Simulation summary

| crystal | symmetry | system | theory | remark | result |
|---|---|---|---|---|---|
| Ta₃Si₅C₈ | #6 | neutral C-site vacancy (site 8 of 8), 32-atom supercell | DFT-PBEsol | - | average DOS within approximately ±0.4 eV of the Fermi level 0.363 states/eV per atom |
| FeSr₂O₃ | #71 | (010) facet, 7.6 Å slab | DFT-HSE06 | doubtful: the run may have ended in a false, metastable or unconverged electronic or spin state | calculated bandgap 0.00 eV |
| La3Rh2In3 | P31m | - | DFT-r2SCAN | - | a 7.708 Å; length of lattice vector c 3.993 Å |
| BiKO₂ | #15 | (100) facet, 9.6 Å slab | DFT (LDA) | - | electron affinity (EA) 3.61 eV |
| HfZrTi2Mn2Ru2 | P-4m2 | - | WC | doubtful: it includes the strain energy of another functional's geometry | mixing energy relative to ZrTiMnRu and HfTiMnRu in the F-43m structure 0.087 meV per atom |
| SnSi3C | R3m | neutral Si vacancy (site 1 of 6), 40-atom cell, from the pure elements | r2SCAN+SOC | - | formation energy 1.67 eV |
| Ni₃CoFe₂ | #65 | (100) facet, 5.2 Å slab | PBEsol+DMFT | - | calculated bandgap 0.00 eV |
| Y3Pd2Ga3Ge | P-62m | (10-10) surface, 12.7 Å film | DFT (LDA) | - | E_vac − E_F 2.99 eV |
| HfTa2N | P4/nmm | Zr substituting for Hf, 1 in 8 | DFT-HSE06 | - | average DOS within approximately ±0.4 eV of the Fermi level 0.468 states/eV per atom |
| RuB₂ | #59 | Ru-site Ge, 1 out of 8 | r2SCAN+D3(BJ) | - | average DOS within approximately ±0.4 eV of the Fermi level 0.261 states/eV per atom |
| GaCu₂La₂ | #127 | Ga-site Zn, 1 out of 6 | DFT-r2SCAN | - | a 7.606 Å; length of lattice vector c 3.967 Å; mean dopant-site bond length (CN = 12) 3.303 Å; volumetric strain based on volume per atom 0.111 % |
| ordered Rb₀.₈K₀.₂I | #139 | (100) facet, 10.2 Å slab | DFT-HSE06 | - | calculated bandgap 4.35 eV |